{"compound": "diffusion of the interstitial O along the coincidence interface of IrAl(110) with O-terminated α-quartz SiO2(0001)", "system": "matched at 10:6 surface cells, rotated by 0°, SiO2 strained by 1.4% and -0.6%", "method": "RPBE", "remark": "the same calculation in r2SCAN missed its lab check; an idealized interface; metastable, as the host can rebuild around the defect", "point-defect segregation energy from bulk IrAl (negative if exothermic) [eV]": -3.34}
{"compound": "H-occupied O vacancy in amorphous In-Si oxide with In:Si = 14:1", "system": "Fermi level at the conduction band minimum, against ½O2 and ½H2", "method": "r2SCAN meta-GGA", "remark": "a learned potential made the glass; not checked against measurements; some of its traps are shallow in r2SCAN, and may ionise in a larger cell; at some sites another trap is over 1 eV lower", "formation energy spread (1σ) over sites at charge -1 [eV]": 1.1}
{"compound": "β-phase Si3N4 (0001) surface functionalized with NH2 at 6.0 groups/nm² and NH at 6.0 groups/nm²", "system": "etch step (*N)2(*NH)Ge(NH2) + HCl(g) → (*N)2(*NH)GeCl + NH3(g) (HCl replacing NH2; Ge in place of the reacting Si atom), 1.50 nm² cell", "method": "HSE06-D3(BJ)//r2SCAN+rVV10 with a CCSD(T) cluster correction", "remark": "not checked against measurements", "overall reaction energy (isolated reactants to isolated products) [eV]": -0.60, "energy of reaction from infinitely separated reactants to surface-bound products prior to desorption [eV]": -0.86, "desorption energy E_des of the volatile product [eV]": 0.26}
{"compound": "vacancy of B beside O on N's site in free-standing monolayer h-BN", "method": "r2SCAN+rVV10 with spin–orbit coupling", "remark": "an unsure charge correction; such values missed their lab check", "(-1/-2) level relative to the valence band maximum [eV]": 5.79, "Fermi-level position of the -1/-2 charge-state transition, with the vacuum level as zero [eV]": -0.26}